Computed values

MnLiCs2H6 (P-3m1, no. 164) by DFT-HSE06 => theoretical minimum vertical gap between the valence and conduction bands 2.75 eV
V2LiF7 (C2/c, no. 15) by r²SCAN+rVV10 (remark: the magnetic order is undecided) => magnetic moment per atom 0.0 μB/atom
cesium chromium triiodide (P6_3/mmc, no. 194) by DFT-r2SCAN => enthalpy of formation -1.1 eV per atom
Sm(OH)S·2H2O (Cm, no. 8) by vdW-DF-cx => enthalpy of formation -1.4 eV per atom
CdBaOS (Pnma, no. 62) by DFT-r2SCAN => enthalpy of formation -1.9 eV per atom
GaAlTe2 (Pna21) by r²SCAN+D4 => density 4.72 g cm⁻³, energy relative to competing phases 147 meV/atom
Pt2PaLu (Pmmn, no. 59) by DFT-r2SCAN => density 15.26 g cm⁻³, cohesive energy (E_coh) 6.74 eV per atom, DOS at the Fermi level 0.976 per eV per atom
Rh2NbLi (Fm-3m, no. 225) by DFT-PBE => density 8.80 g cm⁻³, energy relative to competing phases -85 meV/atom, cohesive energy (E_coh) 5.47 eV per atom, DOS at the Fermi level 0.32 per eV per atom